Relaxed structures from a DFT study of the gas-phase ligand exchange Ta((CH3)3CN)(N(CH3)2)3 + Al(CH3)2Cl → Ta((CH3)3CN)(N(CH3)2)2Cl + Al(N(CH3)2)(CH3)2

They can include metastable forms and fragments. Learned potentials proposed many of the starting structures.

The products' complex (1 Al, 12 C, 1 Cl, 33 H, 4 N and 1 Ta atoms, singlet), relaxed in ωB97X-D3(BJ):
52
pbc="F F F"
Ta 0.771 0.684 0.095
C 1.334 -2.368 -2.357
H 2.31 -2.274 -1.858
H 1.476 -2.911 -3.305
H 0.669 -2.965 -1.715
C 0.735 -0.978 -2.614
C 1.679 -0.163 -3.511
H 2.653 -0.034 -3.015
H 1.836 -0.669 -4.477
H 1.259 0.836 -3.706
C -0.646 -1.108 -3.272
H -0.565 -1.606 -4.252
H -1.323 -1.702 -2.64
H -1.095 -0.114 -3.423
N 0.596 -0.279 -1.357
C 1.627 -2.007 1.478
H 1.254 -2.465 0.555
H 2.693 -1.763 1.34
H 1.54 -2.746 2.295
N 0.851 -0.795 1.789
C 1.34 -0.224 3.054
H 2.418 -0.008 2.993
H 1.16 -0.913 3.897
H 0.819 0.717 3.288
C 0.934 3.571 0.471
H 1.853 4.094 0.146
H 1.168 3.111 1.449
H 0.141 4.323 0.641
N 0.534 2.564 -0.495
C 0.174 3.125 -1.78
H -0.652 3.856 -1.683
H 1.031 3.652 -2.241
H -0.149 2.328 -2.462
C -1.594 1.728 1.761
H -2.553 1.578 2.285
H -0.817 1.825 2.534
H -1.642 2.677 1.202
N -1.305 0.608 0.854
C -2.315 0.589 -0.213
H -2.26 1.509 -0.819
H -3.331 0.518 0.216
H -2.149 -0.27 -0.871
Al -1.069 -1.081 1.79
C -1.583 -2.588 0.642
H -2.68 -2.641 0.522
H -1.146 -2.529 -0.367
H -1.27 -3.553 1.078
C -1.827 -1.011 3.606
H -1.55 -1.914 4.179
H -1.52 -0.142 4.212
H -2.932 -1.001 3.566
Cl 3.12 0.93 0.494

The reactants' complex (1 Al, 12 C, 1 Cl, 33 H, 4 N and 1 Ta atoms, singlet), relaxed in ωB97X-D3(BJ):
52
pbc="F F F"
Ta 0.135 -0.428 0.791
C -0.911 1.308 -3.071
H -1.845 0.734 -3.151
H -1.076 2.296 -3.527
H -0.133 0.802 -3.664
C -0.488 1.464 -1.602
C -1.619 2.178 -0.851
H -1.324 2.388 0.185
H -2.521 1.547 -0.835
H -1.87 3.133 -1.34
C 0.802 2.292 -1.532
H 1.614 1.78 -2.071
H 0.661 3.289 -1.981
H 1.115 2.428 -0.487
N -0.232 0.136 -0.996
C 2.546 -0.82 2.561
H 1.745 -0.633 3.293
H 3.376 -0.125 2.795
H 2.918 -1.85 2.713
N 2.063 -0.619 1.209
C 3.106 -0.782 0.209
H 3.937 -0.074 0.391
H 3.515 -1.809 0.225
H 2.711 -0.597 -0.798
C -2.469 -1.997 0.973
H -2.389 -3.1 0.951
H -2.506 -1.645 -0.067
H -3.422 -1.728 1.466
N -1.341 -1.407 1.671
C -1.255 -1.816 3.059
H -2.168 -1.534 3.617
H -0.401 -1.331 3.557
H -1.126 -2.911 3.151
C -1.282 1.552 2.669
H -1.113 1.567 3.763
H -1.616 2.565 2.377
H -2.095 0.849 2.448
N -0.066 1.174 1.964
C 0.988 2.145 2.223
H 1.175 2.242 3.31
H 0.706 3.147 1.848
H 1.923 1.845 1.734
Al -0.01 -1.338 -2.186
C 1.599 -1.231 -3.324
H 2.206 -2.149 -3.232
H 2.263 -0.382 -3.086
H 1.328 -1.136 -4.39
C -1.658 -2.047 -2.99
H -1.83 -1.638 -4.001
H -2.566 -1.839 -2.398
H -1.59 -3.144 -3.097
Cl 0.49 -2.756 -0.473

An intermediate (1 Al, 12 C, 1 Cl, 33 H, 4 N and 1 Ta atoms, singlet), relaxed in ωB97X-D3(BJ):
52
pbc="F F F"
Ta -0.218 0.352 0.539
C 0.62 -3.344 -1.053
H 0.81 -2.833 -2.009
H 1.535 -3.284 -0.443
H 0.414 -4.406 -1.263
C -0.562 -2.692 -0.319
C -1.831 -2.771 -1.179
H -2.672 -2.289 -0.658
H -2.099 -3.82 -1.389
H -1.682 -2.249 -2.136
C -0.794 -3.394 1.027
H -1.654 -2.945 1.547
H -0.998 -4.468 0.882
H 0.092 -3.293 1.673
N -0.263 -1.3 -0.079
C 1.528 1.257 2.805
H 0.748 2.031 2.743
H 2.514 1.753 2.704
H 1.48 0.822 3.822
N 1.329 0.236 1.791
C 2.305 -0.83 1.904
H 2.237 -1.331 2.89
H 3.339 -0.447 1.805
H 2.137 -1.58 1.121
C 2.213 0.908 -1.286
H 2.862 0.874 -0.396
H 2.069 -0.117 -1.651
H 2.724 1.496 -2.07
N 0.908 1.501 -0.954
C 1.086 2.845 -0.378
H 1.537 3.539 -1.105
H 0.109 3.266 -0.089
H 1.736 2.809 0.513
C -1.744 -0.18 3.026
H -2.736 -0.672 3.006
H -0.978 -0.966 2.952
H -1.629 0.306 4.015
N -1.6 0.784 1.947
C -2.577 1.847 2.043
H -2.404 2.62 1.281
H -2.528 2.337 3.036
H -3.611 1.474 1.907
Al -0.276 1.549 -2.491
C -0.315 3.329 -3.31
H -1.03 3.345 -4.151
H 0.667 3.613 -3.73
H -0.62 4.129 -2.615
C -0.061 -0.042 -3.602
H -0.948 -0.199 -4.24
H 0.808 0.043 -4.28
H 0.072 -0.951 -2.997
Cl -2.048 1.341 -1.106
